First-principles data

non-crystalline Si3N4 with 4.3 surface NH2 and 4.3 surface NH per square nanometer, reaction [C5H9O2]* + Hf(NMe2)4 → NMe2* + [C5H9O2]Hf(NMe2)3 (Hf(NMe2)4 = tetrakis(dimethylamido)hafnium) at a full inhibitor layer of pivalic acid (bound by tBuCOOH + NH2* → C5H9O2* + NH3; 3.4 per nm²), less one molecule per cell,, cell footprint 1.16 nm², gas pressure set to 10 Pa; transition-state theory on optB88-vdW//r2SCAN+rVV10 (remark: not checked against measurements; from a constrained structure, not a true saddle; its edge-sharing tetrahedra may be unusually reactive; one patch of a glass that a learned potential made; the slab has a lower form; with estimated vibrations); log10(k/s⁻¹) from the adsorbed state at 250 °C: -27.6